First-principles data

crystal  space group  case  theory  remark  result
PdZn3  Pm-3m  (111) surface, 6.6 Å film  r2SCAN  doubtful  electronic DOS in a window of about ±0.2 eV centered on the Fermi energy 0.411 states/eV per atom
Mo1 N4 Ti4(100) surface  #87  9.9 Å film  r2SCAN+SOC  -  work function φ 2.95 eV
Hf1 N3 Ti2  #2  -  PBEsol  -  electronic DOS in a window of about ±0.4 eV centered on the Fermi energy 0.401 states/eV per atom
N6 Nb1 Ta4 V1  #174  neutral nitrogen vacancy, 36-atom cell, from the pure elements  PBEsol  -  formation enthalpy 3.39 eV
In1 La1 O1 Se2(100) surface  #129  8.2 Å film  PBEsol+D3(BJ)  -  E_surf 0.91 J m⁻²
MgMnP  P4/nmm  (100) surface, 7.4 Å film  r2SCAN  -  work function φ 4.33 eV
Al1 Hf1 N1 Ti2  #63  -  SevenNet-l3i5 (machine-learned potential)  -  mean atomic volume 14.9 Å³ per atom
La1 O4 V1(100) surface  #125  5.7 Å film  PET-OMAD-S (machine-learned potential)  -  E_surf 0.19 J m⁻²
ordered Ta0.0625Nb0.9375  #65  neutral niobium vacancy (site 5 of 7), 32-atom cell  HSE06  -  electronic DOS in a window of about ±0.4 eV centered on the Fermi energy 1.167 states/eV per atom
ordered NaLuSe1.25S0.75  #8  -  PET-OMAD-S (machine-learned potential)  -  G_H 25.56 GPa; Hill-averaged Young's modulus 63.56 GPa; highest Γ-point phonon frequency of the simulation cell 247.3 cm^-1; ΔH_mix relative to NaLuSe2 (R-3m) and NaLuS2 (R-3m) 2.917 meV/atom; Hill-averaged Poisson ratio 0.244; isotropic aggregate V_P 3.622 km s⁻¹
Hf2 Sb3 Sn1  #115  -  HSE06  -  electronic DOS in a window of about ±0.4 eV centered on the Fermi energy 0.296 states/eV per atom
LaPt3Sb  I4mm  -  HSE06  -  electronic DOS in a window of about ±0.2 eV centered on the Fermi energy 0.427 states/eV per atom
Co6 Nb1 Ti1  #225  hafnium on the titanium site, 1 in 4  MACE-MPA-0 (machine-learned potential)  -  substitution energy 0.13 eV
Hf1 Mg1 Pd1 Pt1  #216  neutral platinum-on-magnesium antisite defect, 32-atom cell, from the pure elements  HSE06  doubtful: it includes the strain energy of another functional's geometry  formation enthalpy 0.04 eV
Be1 Cd1 Se2(100) surface  #33  13.5 Å film  PBEsol  -  electron affinity 3.91 eV
Ca1 In7 Pd2  #139  -  HSE12  -  calculated E_gap 0.00 eV